Computed values

Calculations on the gas-phase reaction Al(CH3)3 + SiH(OSiH3)3 → AlH(CH3)2 + Si(CH3)(OSiH3)3 (second reactant: a molecular model of a hydride; surface modeled: silica) with ωB97M-V//ωB97X-D3(BJ) yield an Eckart transmission coefficient for the highest-energy transition state at 100 °C of 1, an Eckart transmission coefficient for the highest-energy transition state at 200 °C of 1, an Eckart transmission coefficient for the highest-energy transition state at 300 °C of 1 and an Eckart transmission coefficient for the highest-energy transition state at 400 °C of 1. With ωB97M-V//ωB97X-D3(BJ), we obtain for the gas-phase reaction Si(CH3)3(N(CH3)2) + C6H5OH → Si(CH3)3(OC6H5) + HN(CH3)2 (second reactant: a molecular model of a phenolic hydroxyl; surface modeled: an oxidised carbon mask, or a resist) an Eckart transmission coefficient for the highest-energy transition state at 100 °C of 1, an Eckart transmission coefficient for the highest-energy transition state at 200 °C of 1, an Eckart transmission coefficient for the highest-energy transition state at 300 °C of 1 and an Eckart transmission coefficient for the highest-energy transition state at 400 °C of 1. Calculations on the gas-phase protolysis WOF4 + CH3OH → WO(CH3O)F3 + HF with ωB97M-V//ωB97X-D3(BJ) yield an Eckart transmission coefficient for the highest-energy transition state at 100 °C of 1, an Eckart transmission coefficient for the highest-energy transition state at 200 °C of 1, an Eckart transmission coefficient for the highest-energy transition state at 300 °C of 1 and an Eckart transmission coefficient for the highest-energy transition state at 400 °C of 1. With ωB97M-V//ωB97X-D3(BJ), we obtain for the gas-phase reaction SiCl3(CH2CH2CH3) + Si(O)(OSiH3)3 → SiCl3(CH2CHCH3) + Si(OH)(OSiH3)3 (second reactant: a molecular model of a non-bridging oxygen, which is an Si-O radical; surface modeled: silica) an Eckart transmission coefficient for the highest-energy transition state at 100 °C of 1, an Eckart transmission coefficient for the highest-energy transition state at 200 °C of 1, an Eckart transmission coefficient for the highest-energy transition state at 300 °C of 1 and an Eckart transmission coefficient for the highest-energy transition state at 400 °C of 1. With ωB97M-V//ωB97X-D3(BJ), we obtain for the gas-phase formation of MoH(O)Cl3 and SiCl(CH3)3 from MoOCl4 and SiH(CH3)3 via ligand exchange an Eckart transmission coefficient for the highest-energy transition state at 100 °C of 1, an Eckart transmission coefficient for the highest-energy transition state at 200 °C of 1, an Eckart transmission coefficient for the highest-energy transition state at 300 °C of 1 and an Eckart transmission coefficient for the highest-energy transition state at 400 °C of 1. Calculations on vapor-phase SiH4 addition to MoO2Br2 producing MoH(O)(SiH3O)Br2 with ωB97M-V//ωB97X-D3(BJ) yield an Eckart transmission coefficient for the highest-energy transition state at 100 °C of 1.1, an Eckart transmission coefficient for the highest-energy transition state at 200 °C of 1.1, an Eckart transmission coefficient for the highest-energy transition state at 300 °C of 1 and an Eckart transmission coefficient for the highest-energy transition state at 400 °C of 1. Calculations on the gas-phase formation of TiClF3 and BCl2F from TiF4 and BCl3 via ligand exchange with ωB97M-V//ωB97X-D3(BJ) yield an Eckart transmission coefficient for the highest-energy transition state at 100 °C of 1, an Eckart transmission coefficient for the highest-energy transition state at 200 °C of 1, an Eckart transmission coefficient for the highest-energy transition state at 300 °C of 1 and an Eckart transmission coefficient for the highest-energy transition state at 400 °C of 1. With ωB97M-V//ωB97X-D3(BJ), we obtain for the protolysis reaction Rh(CH2CHCH2)3(g) + (CH3)3CNH2(g) → Rh((CH3)3CNH)(CH2CHCH2)2(g) + CH3CHCH2(g) an Eckart transmission coefficient for the highest-energy transition state at 100 °C of 1.8, an Eckart transmission coefficient for the highest-energy transition state at 200 °C of 1.5, an Eckart transmission coefficient for the highest-energy transition state at 300 °C of 1.3 and an Eckart transmission coefficient for the highest-energy transition state at 400 °C of 1.2. Calculations on the gas-phase abstraction Pt(MeCp)(CH3)3 + H → Pt(MeCp)(CH2)(CH3)2 + H2 with ωB97M-V//ωB97X-D3(BJ) yield an Eckart transmission coefficient for the highest-energy transition state at 100 °C of 4.3, an Eckart transmission coefficient for the highest-energy transition state at 200 °C of 2.4, an Eckart transmission coefficient for the highest-energy transition state at 300 °C of 1.8 and an Eckart transmission coefficient for the highest-energy transition state at 400 °C of 1.6. With ωB97M-V//ωB97X-D3(BJ), we obtain for the gas-phase ligand exchange Rh(cod)Cp + Al(CH3)3 → Rh(CH3)(cod) + Al(CH3)2Cp (cod: 1,5-cyclooctadiene) an Eckart transmission coefficient for the highest-energy transition state at 100 °C of 1, an Eckart transmission coefficient for the highest-energy transition state at 200 °C of 1, an Eckart transmission coefficient for the highest-energy transition state at 300 °C of 1 and an Eckart transmission coefficient for the highest-energy transition state at 400 °C of 1. Calculations on the vapor-phase reaction of the amidinate Rh(Me-amd)(CO)2 with SiH4 yielding RhH(Me-amd)(SiH3)(CO)2 (Me-amd: N,N'-dimethylacetamidinate) with ωB97M-V//ωB97X-D3(BJ) yield an Eckart transmission coefficient for the highest-energy transition state at 100 °C of 1, an Eckart transmission coefficient for the highest-energy transition state at 200 °C of 1, an Eckart transmission coefficient for the highest-energy transition state at 300 °C of 1 and an Eckart transmission coefficient for the highest-energy transition state at 400 °C of 1. With ωB97M-V//ωB97X-D3(BJ), we obtain for the gas-phase formation of SiH2Cl2 and SiCl(CH3)3 from SiHCl3 and SiH(CH3)3 via ligand exchange an Eckart transmission coefficient for the highest-energy transition state at 100 °C of 1, an Eckart transmission coefficient for the highest-energy transition state at 200 °C of 1, an Eckart transmission coefficient for the highest-energy transition state at 300 °C of 1 and an Eckart transmission coefficient for the highest-energy transition state at 400 °C of 1. Calculations on the reaction of WF6 with CH3OH to form W(CH3O)F5 and HF in the gas phase with ωB97M-V//ωB97X-D3(BJ) yield an Eckart transmission coefficient for the highest-energy transition state at 100 °C of 1.1, an Eckart transmission coefficient for the highest-energy transition state at 200 °C of 1, an Eckart transmission coefficient for the highest-energy transition state at 300 °C of 1 and an Eckart transmission coefficient for the highest-energy transition state at 400 °C of 1. Calculations on the gas-phase reaction Ru(EtCp)(dmpd) + Si(NH2)4 → Ru(NHSi(NH2)3)(EtCp) + Hdmpd (second reactant: a molecular model of an amino group; surface modeled: silicon nitride; Hdmpd: 2,4-dimethyl-1,3-pentadiene, dmpd: 2,4-dimethylpentadienyl) with ωB97M-V//ωB97X-D3(BJ) yield an Eckart transmission coefficient for the highest-energy transition state at 100 °C of 1, an Eckart transmission coefficient for the highest-energy transition state at 200 °C of 1, an Eckart transmission coefficient for the highest-energy transition state at 300 °C of 1 and an Eckart transmission coefficient for the highest-energy transition state at 400 °C of 1. Calculations on the gas-phase protolysis Pt(MeCp)(CH3)3 + HCl → Pt(MeCp)(CH3)2Cl + CH4 with ωB97M-V//ωB97X-D3(BJ) yield an Eckart transmission coefficient for the highest-energy transition state at 100 °C of 1.3, an Eckart transmission coefficient for the highest-energy transition state at 200 °C of 1.2, an Eckart transmission coefficient for the highest-energy transition state at 300 °C of 1.1 and an Eckart transmission coefficient for the highest-energy transition state at 400 °C of 1.1. With ωB97M-V//ωB97X-D3(BJ), we obtain for the gas-phase reaction Ru(chd)(CO)2 + cyclo[NHSiH2NHSiH2] → RuH(cyclo[NSiH2NHSiH2])(chd)(CO)2 (second reactant: a molecular model of a silazane ring of two Si; surface modeled: silicon nitride; chd: 1,3-cyclohexadiene) an Eckart transmission coefficient for the highest-energy transition state at 100 °C of 2.3, an Eckart transmission coefficient for the highest-energy transition state at 200 °C of 1.6, an Eckart transmission coefficient for the highest-energy transition state at 300 °C of 1.4 and an Eckart transmission coefficient for the highest-energy transition state at 400 °C of 1.3. Calculations on the gas-phase formation of WClF5 and BCl2F from WF6 and BCl3 via ligand exchange with ωB97M-V//ωB97X-D3(BJ) yield an Eckart transmission coefficient for the highest-energy transition state at 100 °C of 1, an Eckart transmission coefficient for the highest-energy transition state at 200 °C of 1, an Eckart transmission coefficient for the highest-energy transition state at 300 °C of 1 and an Eckart transmission coefficient for the highest-energy transition state at 400 °C of 1. With ωB97M-V//ωB97X-D3(BJ), we obtain for the reaction of Al(CH3)3 with CH3OH to form Al(CH3O)(CH3)2 and CH4 in the gas phase an Eckart transmission coefficient for the highest-energy transition state at 100 °C of 1, an Eckart transmission coefficient for the highest-energy transition state at 200 °C of 1, an Eckart transmission coefficient for the highest-energy transition state at 300 °C of 1 and an Eckart transmission coefficient for the highest-energy transition state at 400 °C of 1. With ωB97M-V//ωB97X-D3(BJ), we obtain for vapor-phase H2 addition to MoO2Br2 producing Mo(OH)2Br2 a singlet-path transmission coefficient κ (Eckart tunneling, highest TS, 100 °C) of 540, a singlet-path transmission coefficient κ (Eckart tunneling, highest TS, 200 °C) of 12, a singlet-path transmission coefficient κ (Eckart tunneling, highest TS, 300 °C) of 4.1 and a singlet-path transmission coefficient κ (Eckart tunneling, highest TS, 400 °C) of 2.6. Calculations on the gas-phase formation of GaH(CH3)2 and Si(CH3)4 from Ga(CH3)3 and SiH(CH3)3 via ligand exchange with ωB97M-V//ωB97X-D3(BJ) yield an Eckart transmission coefficient for the highest-energy transition state at 100 °C of 1, an Eckart transmission coefficient for the highest-energy transition state at 200 °C of 1, an Eckart transmission coefficient for the highest-energy transition state at 300 °C of 1 and an Eckart transmission coefficient for the highest-energy transition state at 400 °C of 1. With ωB97M-V//ωB97X-D3(BJ) (ωB97X-V for some structures), we obtain for the gas-phase ligand exchange WOF4 + Zn(C2H5)2 → WO(C2H5)F3 + Zn(C2H5)F an Eckart transmission coefficient for the highest-energy transition state at 100 °C of 1, an Eckart transmission coefficient for the highest-energy transition state at 200 °C of 1, an Eckart transmission coefficient for the highest-energy transition state at 300 °C of 1 and an Eckart transmission coefficient for the highest-energy transition state at 400 °C of 1. Calculations on the gas-phase ligand exchange Ru(C2H5)Cp(CO)2 + Si2H6 → RuHCp(CO)2 + CH3CH2SiH2SiH3 with ωB97M-V//ωB97X-D3(BJ) yield an Eckart transmission coefficient for the highest-energy transition state at 100 °C of 1, an Eckart transmission coefficient for the highest-energy transition state at 200 °C of 1, an Eckart transmission coefficient for the highest-energy transition state at 300 °C of 1 and an Eckart transmission coefficient for the highest-energy transition state at 400 °C of 1. With ωB97M-V//ωB97X-D3(BJ), we obtain for the gas-phase protolysis BCl3 + N2H4 → BCl2NHNH2 + HCl an Eckart transmission coefficient for the highest-energy transition state at 100 °C of 1.3, an Eckart transmission coefficient for the highest-energy transition state at 200 °C of 1.2, an Eckart transmission coefficient for the highest-energy transition state at 300 °C of 1.1 and an Eckart transmission coefficient for the highest-energy transition state at 400 °C of 1.1. Calculations on the gas-phase reaction Hf(CH3O)(MeCp)2(CH3) + SiH3OH → Hf(OSiH3)(MeCp)2(CH3) + CH3OH (second reactant: a molecular model of a lone silanol, in its smallest model; surface modeled: silica) with ωB97M-V//ωB97X-D3(BJ) yield an Eckart transmission coefficient for the highest-energy transition state at 100 °C of 1, an Eckart transmission coefficient for the highest-energy transition state at 200 °C of 1, an Eckart transmission coefficient for the highest-energy transition state at 300 °C of 1 and an Eckart transmission coefficient for the highest-energy transition state at 400 °C of 1.